Calculated properties

## bare ($\bar{1}$11) surface of monoclinic HfO$_2$, surface Hf atom (bonded to 5 O, and to O of the adsorbate; 1.1 Å below the adsorbate-free surface's top heavy atom) beside intact adsorbed CF3COOH, adsorbed at an areal density of 0.76/nm²
r2SCAN on r2SCAN+rVV10 geometries results
remark: at best metastable, as a reacted form is lower; a bond of the surface opens
ground-state q$_{Bader}$(Hf): 2.62 e
Bader atomic charge q(Hf) in the core-hole final state, hole charge counted: 2.77 e